Compound  Functional  Remark  Closest Rh separation at the diffusion saddle point (lowest-barrier hop) [Å]  Height above the topmost atom of the clean surface at the saddle point of the lowest-barrier hop [Å]  net atomic charge from Bader analysis at the saddle of the easiest hop [e]  Adatom local spin magnetic moment, magnitude, by Hirshfeld analysis at the saddle of the minimum-barrier hop [Bohr magnetons]
a single Ir adatom on Rh(100)  r²SCAN+rVV10  the program warned about an electronic state; functionals disagree on its spin  2.33  1.82  -0.14  1.45